## gas-phase dissociative electron attachment e⁻ + CH2OMe → OCH3 + CH2⁻, parent molecule: methoxymethyl radical
PBE0-D3(BJ)//ωB97X-D3(BJ) results
remark: not checked against measurements
thermochemical threshold at 0 K: 3.52 eV

## dissociative electron attachment to gas-phase Rh(O₂CH) giving Rh⁻ + O₂CH
PBE0-D3(BJ)//ωB97X-D3(BJ) results
remark: not checked against measurements; an atom's spin-orbit lowering may be too small
thermochemical threshold at 0 K: 2.60 eV

## gas-phase dissociative ionization e⁻ + GaMe(OMe)2 → Ga(OMe)2⁺ + CH3 + 2 e⁻
PBE0-D3(BJ)//ωB97X-D3(BJ) results
remark: not checked against measurements
thermochemical threshold at 0 K: 10.57 eV

## the gas-phase dissociative ionization e⁻ + InMe3(NMe3) → InMe3 + NMe3⁺ + 2 e⁻
PBE0-D3(BJ)//ωB97X-D3(BJ) results
remark: not checked against measurements
thermochemical threshold at 0 K: 8.34 eV

## Br⁻ production by DEA to gas-phase SiH₂FBr with SiH₂F as the neutral fragment
PBE0-D3(BJ)//ωB97X-D3(BJ) results
remark: not checked against measurements
thermochemical threshold at 0 K: 0.80 eV

## the gas-phase dissociative ionization e⁻ + Sr(O2CH)2 → Sr(O2CH)⁺ + O2CH + 2 e⁻
CCSD(T)//ωB97X-D3(BJ) results
remark: not checked against measurements
thermochemical threshold at 0 K: 10.89 eV

## gas-phase dissociative ionization e⁻ + MoCp(OH) → Mo(OH) + Cp⁺ + 2 e⁻
PBE0-D3(BJ)//ωB97X-D3(BJ) results
remark: not checked against measurements
thermochemical threshold at 0 K: 12.20 eV

## the gas-phase dissociative ionization e⁻ + AgCl(CO) → AgCl + CO⁺ + 2 e⁻
r²SCAN-D4//ωB97X-D3(BJ) results
remark: not checked against measurements
thermochemical threshold at 0 K: 15.23 eV

## the gas-phase dissociative ionization e⁻ + SnF2(OH) → SnF(OH)⁺ + F + 2 e⁻
CCSD(T)//ωB97X-D3(BJ) results
remark: not checked against measurements
thermochemical threshold at 0 K: 13.00 eV

## the gas-phase dissociative electron attachment e⁻ + CH3CF3 → CH3CF2⁻ + F, parent molecule: 1,1,1-trifluoroethane
PBE0-D3(BJ)//ωB97X-D3(BJ) results
remark: not checked against measurements
thermochemical threshold at 0 K: 4.80 eV

## gas-phase dissociative ionization e⁻ + SnEt4 → SnEt3 + C2H5⁺ + 2 e⁻
B2GP-PLYP-D3(BJ)//ωB97X-D3(BJ) results
remark: not checked against measurements
thermochemical threshold at 0 K: 10.82 eV

## gas-phase dissociative electron attachment e⁻ + Mn(MeCp)(CO) → Mn(MeCp)⁻ + CO
B2GP-PLYP-D3(BJ)//ωB97X-D3(BJ) results
remark: not checked against measurements; spin-contaminated
thermochemical threshold at 0 K: -0.42 eV

## ion-pair production in the gas phase (e + HfCl₂(NH₂)₂ → HfCl₂(NH₂)⁺ + NH₂⁻ + e)
PBE0-D3(BJ)//ωB97X-D3(BJ) results
remark: not checked against measurements
thermochemical threshold at 0 K: 11.04 eV

## the gas-phase dissociative ionization e⁻ + Sb(SiMe3)3 → Sb(SiMe3)2⁺ + SiMe3 + 2 e⁻
ωB97M-V//ωB97X-D3(BJ) results
remark: not checked against measurements; a ground state's spin is unsure
thermochemical threshold at 0 K: 9.91 eV

## the gas-phase dissociative electron attachment e⁻ + Nb(NtBu)(OH)3 → Nb(OH)3⁻ + NtBu
PBE0-D3(BJ)//ωB97X-D3(BJ) results
remark: not checked against measurements
thermochemical threshold at 0 K: 5.24 eV

## the gas-phase ion-pair formation e⁻ + HSO2 → SO2⁺ + H⁻ + e⁻
B2GP-PLYP-D3(BJ)//ωB97X-D3(BJ) results
remark: not checked against measurements
thermochemical threshold at 0 K: 12.43 eV

## gas-phase dissociative ionization e⁻ + Ir(Me-amd)(CO)2 → Ir(CO)2 + Me-amd⁺ (rearranged) + 2 e⁻, Me-amd: N,N'-dimethylacetamidinato
B2GP-PLYP-D3(BJ)//ωB97X-D3(BJ) results
remark: not checked against measurements
thermochemical threshold at 0 K: 12.76 eV

## the gas-phase ion-pair formation e⁻ + TiF4(thf) → TiF3(thf)⁺ + F⁻ + e⁻, thf: tetrahydrofuran
ωB97M-V//ωB97X-D3(BJ) results
remark: not checked against measurements
thermochemical threshold at 0 K: 8.74 eV

## dissociative electron attachment to gas-phase Rh(O₂CH) giving O₂CH⁻ and Rh
B2GP-PLYP-D3(BJ)//ωB97X-D3(BJ) results
remark: not checked against measurements; a ground state's spin is unsure; an atom's spin-orbit lowering may be too small
thermochemical threshold at 0 K: 0.20 eV

## the gas-phase dissociative electron attachment e⁻ + Mg(OMe)2 → Mg(OMe)⁻ + OCH3
PBE0-D3(BJ)//ωB97X-D3(BJ) results
remark: not checked against measurements
thermochemical threshold at 0 K: 2.58 eV

## the gas-phase dissociative electron attachment e⁻ + CuCp(SMe2) → CuCp⁻ + Me2S
ωB97M-V//ωB97X-D3(BJ) results
remark: not checked against measurements; a structure keeps a stray imaginary mode
thermochemical threshold at 0 K: 0.82 eV

## dissociative attachment process e + LaHCl₂ → Cl + LaHCl⁻ in the gas phase
B2GP-PLYP-D3(BJ)//ωB97X-D3(BJ) results
remark: not checked against measurements
thermochemical threshold at 0 K: 4.27 eV

## the gas-phase dissociative electron attachment e⁻ + BiF4 → BiF3 + F⁻
CCSD(T)//ωB97X-D3(BJ) results
remark: not checked against measurements
thermochemical threshold at 0 K: -2.49 eV

## gas-phase dissociative ionization e⁻ + MnCp(OH) → Mn(OH)⁺ + Cp + 2 e⁻
PBE0-D3(BJ)//ωB97X-D3(BJ) results
remark: not checked against measurements
thermochemical threshold at 0 K: 10.66 eV

## gas-phase ion-pair formation e⁻ + GaH3(OMe2) → GaH3⁻ + Me2O⁺ + e⁻
CCSD(T)//ωB97X-D3(BJ) results
remark: not checked against measurements
thermochemical threshold at 0 K: 10.32 eV

## gas-phase dissociative ionization e⁻ + ScCl3(NCMe) → ScCl2(NCMe)⁺ + Cl + 2 e⁻, NCMe: acetonitrile
r²SCAN-D4//ωB97X-D3(BJ) results
remark: not checked against measurements
thermochemical threshold at 0 K: 11.03 eV

## the gas-phase dissociative ionization e⁻ + GaMeBr2 → GaMeBr + Br⁺ + 2 e⁻
PBE0-D3(BJ)//ωB97X-D3(BJ) results
remark: not checked against measurements
thermochemical threshold at 0 K: 15.50 eV

## ion-pair production in the gas phase (e + Re(OH)₂ → Re(OH)⁺ + OH⁻ + e)
PBE0-D3(BJ)//ωB97X-D3(BJ) results
remark: not checked against measurements; includes a large, rough spin-orbit shift; a ground state's spin is unsure
thermochemical threshold at 0 K: 10.52 eV

## F⁺ fragment ion production via e⁻ + InHF → InH + F⁺ + 2e⁻ in the gas phase
PBE0-D3(BJ)//ωB97X-D3(BJ) results
remark: not checked against measurements
thermochemical threshold at 0 K: 20.99 eV

## the gas-phase dissociative electron attachment e⁻ + ScCl2(SH) → ScCl2⁻ + SH
r²SCAN-D4//ωB97X-D3(BJ) results
remark: not checked against measurements
thermochemical threshold at 0 K: 2.58 eV

## gas-phase dissociative ionization e⁻ + Rh(hfac)(CO) → Rh(hfac) + CO⁺ + 2 e⁻, hfac: hexafluoroacetylacetonato
r²SCAN-D4//ωB97X-D3(BJ) results
remark: not checked against measurements; a ground state's spin is unsure
thermochemical threshold at 0 K: 16.40 eV

## OH⁻ formation from Cu(OH)₂ by gas-phase DEA with loss of neutral Cu(OH)
CCSD(T)//ωB97X-D3(BJ) results
remark: not checked against measurements
thermochemical threshold at 0 K: 1.15 eV